Computed values

At the DFT (PBEsol) level, copper on the palladium site in rhombohedral Pd2Sn4Sb [R-3m, #166] (1-in-8 replacement) shows a mean density of states in a window of roughly ±0.4 eV centred on E_F of 0.464 states/eV per atom.
According to HSE06 hybrid DFT, the (100) face of tetragonal Zn2SnSiAs4 [I-42m, #121] (14.2 Å thick film) has a calculated E_g (direct) of 0.794 eV.
At the r2SCAN meta-GGA level, the (001) surface of SrIrIn2 [Cmcm] (8.0 Å film) shows a calculated band gap E_g of 0.00 eV.
According to SG4, a neutral missing gallium atom (10-fold site) in hexagonal BaCo2Ga9 [P6/mmm, #191] (relative to the pure elements, supercell of 24 atoms) (remark: doubtful: it includes the strain energy of another functional's geometry) has a ΔE_f of 1.62 eV.
At the r2SCAN+D3(BJ)-ATM level, an atomically thin sheet of orthorhombic Sc2O2ClBr [Pmm2, #25] (3 layers thick) shows a cleaving energy of 0.19 J/m2.
At the HSE06 hybrid DFT level, Hf5ZrGa2O2 [Amm2] shows a formation energy from the elements of -1.32 eV per atom.
According to r2SCAN meta-GGA, orthorhombic Mg4SeTe3 [Amm2, #38] has an electron effective mass of 0.24 m_0.
At the r2SCAN meta-GGA level, Au5Cu2 [C2/c] shows an a of 12.82 Å, a cell length b of 4.771 Å, a unit cell dimension c of 7.333 Å, a volumetric mass density of 16.50 g cm⁻³, an average distance from each atom to its closest neighbor of 2.712 Å and a cell angle beta (conventional cell) of 93.85 °.
According to HSE06 hybrid DFT, La substituting for Sr (13-fold site) in BaSr3Zn2 [P4mm] (1 in 12) (remark: doubtful) has a substitutional energy of -0.02 eV.
According to DFT (PBEsol), neutral hydrogen in an interstitial position in hexagonal CoPtNi6 [P-6m2, #187] (relative to the pure elements, supercell of 24 atoms) has a ΔE_f of -0.11 eV.
According to HSE06 hybrid DFT, the (010) face of monoclinic Cd2OS [Cm, #8] (9.7 Å thick film) has an average distance from each atom to its closest neighbor of 2.230 Å, a distance between the top and bottom atomic planes of the slab of 8.499 Å and a shortest interatomic distance of 2.059 Å.
At the PET-MAD-S 1.6 (machine-learned potential) level, the (010) face of orthorhombic CuZn3Ga [Cmcm, #63] (23.0 Å thick film) shows a surface energy σ of 0.96 J/m2.
According to r2SCAN+SOC, an atomically thin sheet of rhombohedral HfSeHBr [R3m, #160] (3 layers thick) (remark: doubtful) has an electron work function of 6.27 eV.
At the r2SCAN meta-GGA level, scandium on the arsenic site in cubic silver(I) arsenate [P-43n, #218] (1-in-4 replacement) shows a mean density of states in a window of roughly ±0.4 eV centred on E_F of 0.401 states/eV per atom.
At the PET-OMat-S+D3(BJ) (machine-learned potential) level, the (010) face of orthorhombic Rb2CuTaSe4 [Fddd, #70] (13.8 Å thick film) shows a surface energy σ of 0.36 J/m2.
According to PBEsol+DMFT, monoclinic HfZrTaNbSn2 [C2, #5] has a largest long-lived d-shell local moment in the paramagnetic state of 0.073 μB, a largest instantaneous d-shell magnetic moment of 1.704 μB and a quasiparticle mass renormalisation of 1.025.
According to PBEsol+DMFT, silicon on the bismuth site in monoclinic Cu2BiO4 [C2/c, #15] (1-in-4 replacement) has a largest long-lived d-shell local moment in the paramagnetic state of 0.720 μB and a largest instantaneous d-shell magnetic moment of 0.938 μB.
At the optPBE-vdW level, a neutral phosphorus-on-arsenic antisite (next to 2 Al and 2 In) in monoclinic In5AlP4As2 [Pm, #6] (relative to the pure elements, supercell of 24 atoms) (remark: doubtful: it includes the strain energy of another functional's geometry) shows a ΔE_f of -0.20 eV.
At the r2SCAN meta-GGA level, lutetium on the gadolinium site in hexagonal GdNiAl [P-62m, #189] (1-in-9 replacement) shows a mean density of states in a window of roughly ±0.4 eV centred on E_F of 0.668 states/eV per atom, a spin polarisation near the Fermi level of 6.24 %, a total spin magnetic moment of the cell of 58.85 μB and a highest spin moment of any atom of 7.169 μB.
According to PBEsol+DMFT, Si substituting for P (site 2 of 2) in Cu3P2O8 [R3] (1 in 4) (remark: not the ground state) has a largest long-lived d-shell local moment in the paramagnetic state of 0.872 μB and a largest instantaneous d-shell magnetic moment of 0.952 μB.
According to r2SCAN meta-GGA, vacancy-ordered double perovskite Cs2TeCl6 [Fm-3m] has a formation energy from the elements of -1.52 eV per atom.
According to HSE06+D3(BJ), bismuth on the tin site (site 2 of 3) in monoclinic HfSn3S5Se3 [Pm, #6] (1-in-9 replacement) has a highest spin moment of any atom of 0.114 μB.
At the r2SCAN meta-GGA level, a neutral native phosphorus interstitial in rhombohedral Al8PAs7 [R3, #146] (64 atoms per supercell) shows a largest host-atom relaxation distance of 0.752 Å.
According to PET-OMAD-S (machine-learned potential), triclinic Au2Cu13 [P-1, #2] has a frequency of the lowest Γ-point optical mode (negative values denote imaginary frequencies) of 79.39 cm-1.
According to DFT (PBEsol), the (001) face of monoclinic VMo4 [C2/m, #12] (5.3 Å thick film) has a surface energy σ of 3.43 J/m2.
At the DFT (PBEsol) level, neutral hydrogen in an interstitial position in double perovskite Cs2NaBiF6 (30 atoms per supercell) shows a total spin magnetic moment of the cell of 1 μB and a highest spin moment of any atom of 0.280 μB.
According to PBEsol+D3(BJ), CdHgZn2Se4 [Pm] has a cell volume per atom of 25.2 A^3/atom.
According to optPBE-vdW, monoclinic Co3OsGa [Cm, #8] has a magnetic moment of 0.17 μB/atom.
At the DFT (PBEsol) level, a film with its surfaces parallel to the (110) planes of ScPd (~9 Å thick, outermost Sc replaced by Zr) shows an electron work function of 3.07 eV.
According to SevenNet-l3i5+D3(BJ) (machine-learned potential), monoclinic Ga19Sn2P15Sb6 [Cm, #8] (mid pair) has a pair binding energy (negative = bound) of 0.163 eV.
According to r2SCAN meta-GGA, neutral hydrogen in an interstitial position in orthorhombic Hf3ZrRu4 [Pmmm, #47] (relative to the pure elements, supercell of 32 atoms) has a ΔE_f of 0.34 eV.
According to r2SCAN+SOC, silicon on the gallium site in rock-salt gallium(II) telluride (1-in-27 replacement) (remark: doubtful) has a mean density of states in a window of roughly ±0.4 eV centred on E_F of 0.465 states/eV per atom.